First-principles data

Within r²SCAN+rVV10//rev-vdW-DF2, the reaction SiH4* + Cl* → SiH3* + HCl* on the Si/Ti-terminated Ti5Si3(0001) surface (remark: not checked against measurements; run without spin, with rev-vdW-DF2's change with spin added; the program warned about an electronic state) is found to have a reaction energy (each species adsorbed separately) of 2.81 eV.

the reaction Al(N(CH3)2)2(acac)* → Al(N(CH3)2)(acac)* + N(CH3)2* on Al-terminated θ-CuAl2(001) (acac: acetylacetonate) was studied in rev-vdW-DF2 (remark: this method missed its lab check), where its activation barrier from the adsorbed reactant equals 1.09 eV and its energy of the transition state relative to the gas-phase reactant equals -1.63 eV.

Cl on the O site paired with an O vacancy in α-Al2O3 (R-3c, no. 167) (charge-state-specific ground-state geometry) was studied in r²SCAN (remark: not checked against measurements), where its relaxation volume (charge +1, Fermi level at the valence band top) equals 10.5 Å³, its relaxation volume (charge +1, Fermi level at the conduction band bottom) equals 18.5 Å³, its slope of the formation energy with tensile biaxial strain in the (001) plane (charge +1, Fermi level at the valence band top) equals -185 meV/%, its slope of the formation energy with tensile strain under uniaxial stress along [100] (charge +1, Fermi level at the valence band top, minimum over orientations) equals -86 meV/% and its slope of the formation energy with tensile strain under uniaxial stress along [100] (charge +1, Fermi level at the valence band top, maximum over orientations) equals -32 meV/%.

Within PBEsol ΔSCF on r²SCAN+rVV10 geometries, a C atom (bonded to 3 C and Ru; one of 3 alike) of intact adsorbed (2,4-dimethylpentadienyl)(ethylcyclopentadienyl)ruthenium on bare Ru(0001) surface (adsorbed at a surface density of 0.99 × 10¹⁴ per cm²) (remark: its lab check passed, but had no case like this; partly dissociated, with a bond stretched by over 18%) is found to have a core-level C 1s binding energy (from the Fermi level, calibrated to one measured line) of 284.94 eV.

interstitial O2 in a-InGaZnO4 (mean over positions adjacent to cavities, electron chemical potential at the CBM, measured from O2 gas) was studied in r²SCAN (remark: a learned potential made the glass; not checked against measurements, and a related check on crystals missed; without dispersion), where its formation energy (charge 0) equals 0.59 eV, its formation energy (charge -1) equals 0.01 eV and its formation energy (charge -2) equals -0.24 eV.

Within r²SCAN+rVV10, a shorted MFM stack of RhAl(110)/o-ZrO2(001) (Pca21)/RhAl(110) (t = 8 cation planes, RhAl (CsCl type) strained to film, abrupt, single-domain, P relative to Fm-3m fluorite, planes numbered along +P) (remark: not checked against measurements) is found to have a density of states at the Fermi level in cation plane 7 of 0.0042 per eV per cation and a density of states at the Fermi level in cation plane 8 of 0.076 per eV per cation.

aqueous [FeCl(OH)(H2O)4]⁺ (octahedral, sextet) was studied in ωB97M-V/SMD//B3LYP-D4 with no outer waters, where its HOMO energy equals -10.422 eV, its LUMO energy (may be a diffuse state) equals -1.283 eV, its continuum solvation energy equals -382.2 kJ/mol and its dipole moment (about the center of mass) equals 14.13 D.

scission of a ring bond in cyclo[CCCH2CHCCCHCH2]*, yielding CCHCH2CCCH2CHC*, on Ir(211) was studied in optB88-vdW//rev-vdW-DF2 (remark: the same calculation in rev-vdW-DF2 missed its lab check), where its activation barrier from the adsorbed reactant equals 0.97 eV.

Within RPBE//rev-vdW-DF2, AlHCl2_ads on molybdenum (110) (remark: the same calculation in rev-vdW-DF2 missed its lab check on binding energies; some starts fell apart, so it may be short-lived) is found to have a harmonic free energy of adsorption at 10 Pa (200 °C) of -0.41 eV, a harmonic free energy of adsorption at 10 Pa (300 °C) of -0.16 eV and a harmonic free energy of adsorption at 10 Pa (400 °C) of 0.09 eV.

Within PBE0-D3(BJ)//ωB97X-D3(BJ), the gas-phase DEA reaction AlCl(SH) + e⁻ → Al(SH) + Cl⁻ (remark: not checked against measurements) is found to have a thermochemical threshold energy at 0 K of -0.10 eV.

gaseous FeI2 (name: iron diiodide) was studied in ωB97M-V//ωB97X-D3(BJ), where its Fe 3d share of the extra electron's orbital in the relaxed anion equals 71 %, its Fe 4s share of the extra electron's orbital in the relaxed anion equals 27 % and its root-mean-square radius of the extra electron's orbital in the relaxed anion equals 1.3 Å.

Within r²SCAN with HSE06 band edges, interstitial Cl in diamond cubic Si (Fd-3m) (remark: a lower state may be missing) is found to have a highest stable charge of 1 e and a lowest stable charge of 0.00 e.

Within optB88-vdW//rev-vdW-DF2, the reaction CHOH* → HCO* + H* on Co(0001) (remark: the same calculation in rev-vdW-DF2 missed its lab check) is found to have an activation barrier from the adsorbed reactant of 0.72 eV.

AlH2(CH3) adsorbed on Al/Ni-terminated NiAl(110) was studied in rev-vdW-DF2, where its shortest bond from adsorbate Al to surface Ni equals 2.43 Å, its shortest bond from adsorbate Al to surface Al equals 2.65 Å, its shortest bond from adsorbate H to surface Ni equals 1.56 Å, its shortest bond from adsorbate H to surface Al equals 1.76 Å, its Al-C bond length within the adsorbate equals 1.96 Å and its C-H bond length within the adsorbate equals 1.10 Å.

the gas-phase dissociative electron attachment e⁻ + MeNHNH2 → CH3NHNH⁻ + H (parent molecule: methylhydrazine) was studied in CCSD(T)//ωB97X-D3(BJ) (remark: not checked against measurements), where its thermochemical threshold energy at 0 K equals 3.49 eV.

Within RPBE + defect scattering theory, interstitial S in MoSi2 (molybdenum silicide) (I4/mmm, no. 139) (remark: not checked against measurements; only the initial slope, as a whole at.% may add far less; may not be converged with the cell's size; a host atom left its site as it relaxed) is found to have a residual resistivity in the dilute limit (averaged over directions) of 204 μΩ cm per at.%.